DFT results

According to r²SCAN, an O atom (bonded to 1 Ga and 2 Zn; to 2 Ga and 2 Zn without the defect; 1.75 Å from the defect) at an O vacancy (charge +2; the missing O was bonded to 2 Ga and 2 Zn; nearest metals Ga at 2.0 Å, Zn at 2.4 Å, Ga at 2.8 Å, Zn at 2.9 Å and Zn at 3.3 Å) in amorphous In-Ga-Zn-O (In:Ga:Zn = 1:4:1) (remark: not checked against measurements; a learned potential made the glass; without the cell's charged background, about 0.2 eV higher per unit of positive charge; with the core hole its sign may differ) has an O 1s BE shift (initial state only) vs. mean O BE of the defect-free film of 0.02 eV and an initial-state ΔBE(O 1s) vs. the same atom without the defect of 0.26 eV.

At the PBEsol level, lateral As diffusion within the coincidence-lattice interface of Rh(111) on Ti-terminated TiN(111) (periodic interface cell with 16:13 surface cells, 13.9° between the lattices, TiN strain -0.4% × -0.4%) (remark: the same calculation in r2SCAN missed its lab check; an idealized interface) shows a segregation energy referenced to the solute's lowest-energy site in bulk Rh (negative values favor segregation) of -0.20 eV.

According to B3LYP-D4/C-PCM, the aqueous cleavage of the Si-As bond of SiF3-AsH2 (a cluster model of arsenic-doped silicon) by HF2⁻ (3 further explicit waters, etchant at 1 mol/L, associative path) (remark: this method missed its lab check; rough, as its top isn't a saddle) has a Gibbs free energy at 25 °C of the upper point relative to the lower point (points taken from the ωB97M-V barrier) of 33.4 kJ/mol.

At the r²SCAN level, an O atom (bonded to 2 Ga and 1 Zn at 1.87 to 1.97 Å) in amorphous gallium-zinc oxide (1:1 Ga:Zn) (defect-free, melt-quenched sample 3) (remark: such values missed their lab check; a learned potential made the glass) shows a ¹⁷O quadrupolar coupling constant C_Q of 3.96 MHz and an EFG asymmetry parameter η of 0.56.

At the harmonic transition-state theory on optB88-vdW//rev-vdW-DF2 level, the reaction Ni(CH2CHCH2)2* → Ni(CH2CHCH2)* + CH2CHCH2* on Ni-terminated δ-Ni2Si(100) (axes b < a < c) precovered with 2.9 N(CH3)2 per nm² (1.05 nm² cell) (remark: the same calculation in rev-vdW-DF2 missed its lab check on clean surfaces' barriers; the layer rearranges into a higher form than its reference, and a lower one may exist; an adsorbed state may be short-lived; DFT didn't follow the whole path; may be too fast, as any rise to the separated fragments isn't counted) shows a log10 of the forward rate coefficient in s⁻¹ at 200 °C of 9.3, a log10 of the forward rate coefficient in s⁻¹ at 300 °C of 10.0 and a log10 of the forward rate coefficient in s⁻¹ at 400 °C of 10.4.

At the r²SCAN-D4//ωB97X-D3(BJ) level, Nb(iPr)Cl₄ + e⁻ → NbCl₄ + (CH3)2CH⁻ (gas phase) (remark: not checked against measurements) shows a thermochemical threshold at 0 K of 1.79 eV.

According to HSE06, Nb on Pb's site in Pb2ZrTiO6 in R3m (on the 3a site with 9 O neighbours at a mean 2.77 Å) has a nearest-neighbour distance dNN of Nb (neighbour: O), charge 0 of 2.07 angstrom, an off-center distance of the Nb dopant, charge state 0 of 1.10 angstrom, a nearest-neighbour distance dNN of Nb (neighbour: O), charge -1 of 2.09 angstrom and an off-center distance of the Nb dopant, charge state -1 of 1.19 angstrom.

According to r²SCAN, antipolar orthorhombic (Pbca) ZrO2 with La on 6.25% of the cation sites and compensating vacancies on 1.56% of the O sites (clamped to the polar phase's (111) plane at 0% biaxial strain, in its own lowest orientation, one quasi-random Zr30La2O63 cell) (remark: not checked against measurements) has a shortest pseudocubic lattice parameter of 5.078 angstrom, an intermediate pseudocubic lattice constant of 5.139 angstrom and a largest pseudocubic lattice parameter of 5.302 angstrom.

At the r²SCAN on HSE06 geometries level, a vacancy–Sn defect pair (VGa–SnGa) in zincblende GaAs (charge -1, spin 1/2, about C1 symmetry, nucleus: Sn with 4 As at 2.58 to 2.61 Å, part of the defect, 4.6 Å from the atom with the most spin) (remark: probably depends on the cell's size; sensitive to the k-mesh; rough, as it's sensitive to the k-mesh; the isotropic part lacks core polarization) shows an isotropic ¹¹⁹Sn hyperfine coupling constant A_iso of 3.44 MHz and a ¹¹⁹Sn dipolar hyperfine coupling T (A∥ = a_iso + 2T) of -1.10 MHz.

According to r²SCAN, an Al vacancy in the near-interface region of SiO₂ on polar-face Al₀.₂₅Ga₀.₇₅N (3.1 Å from interface 1 toward the Al₀.₂₅Ga₀.₇₅N bulk, metal-polar (0001) Al₀.₂₅Ga₀.₇₅N/SiO₂ boundary, bonds to 4 N) (remark: one site in one model; the defect moves or rebonds away from this site; not converged with the cell's size; a broken-symmetry spin state; the same calculation in HSE06 missed its lab check) has a U_eff (q = +2) of -0.75 eV.

According to HSE06+D3(BJ), interstitial H near the interface of amorphous HfO2 on monolayer WS2 (0.4 Å into the monolayer WS2 from interface 1, bonded to 1 O at charge +1, bonded to 1 Hf at charge -1) (remark: one site in one model; one charge is only metastable; its depth differs with its charge; this method missed its lab check) has a defect level (+1/-1) above the valence band edge of monolayer WS₂ of 2.26 eV, a trap depth ε(+1/-1) below the monolayer WS₂ CBM of -0.19 eV, a +1/-1 CTL referenced to the VBM of amorphous HfO₂ of 3.51 eV and an E_CBM(a-HfO₂) − ε(+1/-1) of 2.04 eV.

At the DD-PBE0 on HSE06 geometries level, a Zn–Ca defect pair (ZnAl–CaAl) in wurtzite AlN (charge 0, spin 1, about C1 symmetry, nucleus: Ca with 5 N at 2.17 to 2.82 Å, part of the defect, 2.23 Å from the atom with the most spin) shows a ⁴³Ca nuclear quadrupole coupling constant of -3.43 MHz and a Voronoi spin population of the atom of 0.085 electrons.

At the ωB97X-D3(BJ) level, the gas-phase ligand exchange MoO(CH3)3Cl + Al(CH3)3 → MoO(CH3)4 + Al(CH3)2Cl shows a r_Mo–C (new bond in product 1) of 2.11 angstrom, a Mayer bond order (MBO) of the newly formed Mo–C bond in the first product of 1.07, a Hirshfeld charge of Mo in the first product of 0.82 e, a newly formed Al–Cl bond distance in product 2 of 2.11 angstrom, a Mayer bond order of the new Al-Cl bond in the second product of 1.14 and a Hirshfeld (stockholder) charge on the second product's Al atom of 0.58 e.

According to ωB97M-V/SMD//B3LYP-D4, the breaking of the Si-O bond in a cluster model of SiO₂, Si(OSiH₃)F₂-OSiH₃, on reaction with H₃PO₄ in the aqueous phase (2 extra explicit H2O, [etchant] = 1 M, associative pathway) (remark: this method missed its lab check) has a ΔG‡ at 25 °C (maximum rise in G from the reactants or any prior minimum) of 59.2 kJ/mol, a log10 of the Eyring rate constant per bond (s⁻¹) at 25 °C and 1 M etchant of 2.4 and an Eyring log(k2/M⁻¹ s⁻¹) per bond at 25 °C and infinite dilution of 2.4.

At the r²SCAN level, Ru on N's site in TaN in P-62m (remark: not checked against measurements; may not be converged with the cell's size) shows a solution energy of Ru relative to bulk Ru and N₂ of 7.93 eV.

According to r²SCAN+rVV10//rev-vdW-DF2, the reaction CH3OH* → CH3* + OH* on Mo(110) precovered with 1.1 PhMe per nm² (A = 1.75 nm²) (remark: the same calculation in rev-vdW-DF2 missed its lab check on clean surfaces' barriers; the clean surface's cell may differ in width) has a TS energy shift, covered minus clean surface, gas-referenced of -0.14 eV.

According to optB88-vdW on rev-vdW-DF2 geometries, an ordered monolayer of the carboxylic acid C13H23F3O2 (R-COOH → RCOO* + ½ H2, R = 12,12,12-trifluorododecyl) on bare Cu(100) (3.16 molecules per nm², 1 per cell) (remark: not checked against measurements) has a ΔE_rxn per molecule (vs uncoated surface + gas, negative if favourable) of -2.40 eV.

At the TASK on r²SCAN geometries level, Zn₂SnO₄ (P₄₁₂₂) containing 7.7×10²⁰ cm⁻³ substitutional Zr on Zn sites (3.12% site fraction) (dopants: neutral and periodic, site neighbors: 6 O, lattice: undoped r2SCAN, site symmetry: 2, SOC: off) (remark: not checked against measurements; another form is close in energy, and other methods may prefer it) shows a band velocity renormalization v/v_undoped at the Fermi surface (corrected for Brillouin-zone folding) of 0.98, a spectral weight of the band crossing EF after unfolding of 97 %, a Zr character of the band at the Fermi surface of 0.8 % and a contribution of the replaced host atom to the band at the Fermi surface before doping of 0.5 %.

According to HSE06, a N–Mg defect pair (NO–MgAl) in alpha-Al₂O₃ in R3̄c, #167 (most stable geometry for each charge state) (remark: not checked against measurements) has an Ω_rel at q = 0 of 7.3 Å³.

According to harmonic transition-state theory on rev-vdW-DF2, the reaction Rh(CH2CHCHCH2)(Cp)* → Rh(CH2CHCHCH2)* + (Cp)* on Rh(111) precovered with 5.7 NH per nm² (A = 1.57 nm²) (remark: this method missed its lab check on clean surfaces' barriers; an adsorbate's ring lies on the surface, and has nearly left its metal; an adsorbed state may be short-lived; may be too fast, as any rise to the separated fragments isn't counted) has a log10 of the forward rate coefficient in s⁻¹ at 200 °C of 12.1, a log10 of the forward rate coefficient in s⁻¹ at 300 °C of 12.3 and a log10 of the forward rate coefficient in s⁻¹ at 400 °C of 12.4.

At the r²SCAN+rVV10 level, an isolated slab with 6 metal-atom layers built from bulk P42/nmc ZrO₂ in the (101) orientation (indexed on a 3.6 × 3.6 × 5.2 Å cell, with 2 H2O taken up on each face, doped with 1 Ti for Zr per 45 Å² cell, dopants in the second cation layer) (remark: this method missed its lab check) shows a Ti seg. energy vs. mid-film position (favorable when negative) of -0.128 eV per Ti.

At the LAK on r²SCAN geometries level, an O atom (bonded to 2 Ga and 1 Zn; 3.27 Å from the defect) at interstitial H (charge +1; as a hydroxyl; nearest metals Zn at 2.4 Å, Zn at 2.4 Å, Zn at 2.5 Å, Zn at 2.5 Å and Zn at 2.7 Å) in amorphous gallium-zinc oxide (1:5 Ga:Zn) (remark: such values missed their lab check; a learned potential made the glass) shows a ¹⁷O quadrupolar coupling constant C_Q of 4.26 MHz.

According to r²SCAN, Hf₀.₅Zr₀.₅O₂ in the polar orthorhombic Pca2_1 phase ((011) film, -2% biaxial strain, one Hf₁₆Zr₁₆O₆₄ SQS, lowest-barrier unconstrained switching path found, 32 f.u.) (remark: not checked against measurements; the path passes a structure below both polar states) has a ferroelectric switching energy barrier of 23.2 meV per formula unit.

According to r²SCAN+rVV10, WF₆ adsorbate on α-quartz SiO₂(101̄0), vicinal silanol density 7.6 nm⁻² (0.76 intact molecules per nm²) (remark: this method missed its lab check) has an E_slab+ads − E_slab − E_ads,free of -0.38 eV.

According to ωB97X-D3(BJ), the gas-phase protolysis InCp + HCl → InCl + CpH has a reacting In-C bond length in reactant 1 of 2.59 angstrom, a Mayer bond order of the reacting In-C bond in the first reactant of 1.35, a Hirshfeld atomic charge on indium in reactant 1 of 0.23 e, a second reactant's reacting H–Cl bond length of 1.28 angstrom and a MBO(H–Cl) for the reacting bond in the second reactant of 0.99.

At the ωB97M-V//ωB97X-D3(BJ) level, the gas-phase dissociation Nb(SiMe3)F4⁺ (rearranged) → NbF4⁺ + SiMe3 (remark: not checked against measurements) shows a D(0 K) of 3.34 eV.

At the DD-r²SCAN level, a Zn–Al defect pair (ZnGa–AlGa) in wurtzite GaN (spin magnetic moments of 1 and 0 μB in charge states 0 and -1, respectively) (remark: from an extrapolated curve; such barriers missed their lab check, and real ones can be far lower) shows a classical barrier for hole capture at charge state -1 (configuration-coordinate diagram) of 0.01 eV and a hole capture barrier from Marcus theory (initial charge state -1) of 0.00 eV.

At the r²SCAN level, an O atom (bonded to 1 In and 3 Zn; 3.78 Å from the defect) at interstitial H (charge +1; as a hydroxyl; nearest metals In at 2.6 Å, Ga at 2.7 Å, In at 2.7 Å, In at 3.3 Å and In at 3.4 Å) in amorphous In-Ga-Zn-O (In:Ga:Zn = 10:1:1) (remark: not checked against measurements; a learned potential made the glass; includes a lasting rearrangement of the glass; without the cell's charged background, about 0.2 eV higher per unit of positive charge; with the core hole its sign may differ) shows an O 1s BE shift (initial state only) vs. mean O BE of the defect-free film of -0.19 eV and an initial-state ΔBE(O 1s) vs. the same atom without the defect of -0.08 eV.

At the r²SCAN on HSE06 geometries level, a Li–Be defect pair (LiGa–BeGa) in β-Ga₂O₃ (charge -2, spin 1/2, on the Ga site with 4 O at a mean 1.84 Å and the Ga site with 6 O at a mean 2.00 Å, about C1 symmetry, nucleus: Ga with 4 O at 1.82 to 1.86 Å, 3.57 Å from the atom with the most spin) shows a ⁶⁹Ga quadrupolar coupling constant CQ of -20.0 MHz and a Voronoi spin population of the atom of -0.001 electrons.

At the PBE0-D3(BJ) on r²SCAN+rVV10 geometries level, the reaction In-O + HBr → In-Br + H-O of one molecule with one In-O bond in amorphous InGaZnO4 (at one 2.19 Å bond picked as typical, with the attacked In bonded to 6 O, and the leaving O to 4 In at angles of 108°, 112° and 139° to the bond) (remark: the same calculation in r2SCAN+rVV10 missed its lab check on reaction energies; a learned potential made the glass; other bonds change too; the search is unsure in glasses with a metal; the molecule falls apart with no barrier; the attacked bond doesn't fully break) shows an energy of reaction from the separated gas molecule and glass, negative when energetically favored of 1.74 eV.

According to r²SCAN + T-matrix and Boltzmann transport, a substitutional Pd impurity at the C site (PdC) in 4H-SiC (4H polytype, C(h) site, q = 0, defect concentration 1×10²⁰ cm⁻³) (remark: this method missed its lab check) has a ⟨τph-def⁻¹⟩ at 2 THz of 2.1 ns⁻¹, a ⟨τph-def⁻¹⟩ at 3 THz of 59 ns⁻¹, a ⟨τph-def⁻¹⟩ at 4 THz of 330 ns⁻¹, a ⟨τph-def⁻¹⟩ at 6 THz of 80 ns⁻¹, a ⟨τph-def⁻¹⟩ at 8 THz of 120 ns⁻¹ and a ⟨τph-def⁻¹⟩ at 12 THz of 130 ns⁻¹.

According to r²SCAN, Cl_O-doped MgZnO₂ (Pmc2_1, 1.56% of O sites, 6.6×10^20 cm^-3) (ordered alloy, periodic array of neutral dopants, site beside 2 Mg and 2 Zn, at the undoped r2SCAN lattice, site symmetry m) (remark: not checked against measurements; another form is close in energy, and other methods may prefer it) has a mean Cl nearest-neighbour bond length of 2.419 angstrom, a minimum nearest-neighbour distance of Cl of 2.385 angstrom, a d_max(Cl–NN) of 2.515 angstrom, a displacement of the Cl atom from its ideal lattice site of 0.13 angstrom, a mean undoped-host bond length at the substitution site of 1.977 angstrom and a mean stress-free linear lattice strain of 0.387 %.